Computed values

When tetragonal Ga2CuRu (P4/mmm, No. 123) (same cell size and shape as RuIrGa2) is calculated with HSE06 (remark: doubtful), the Fermi velocity averaged over the Fermi surface is 8.742 10⁵ m/s.
When Ag3Al (Cmmm) (on the lattice of Zn3Al) is calculated with PBEsol (remark: doubtful), the Fermi velocity averaged over the Fermi surface is 9.723 10⁵ m/s.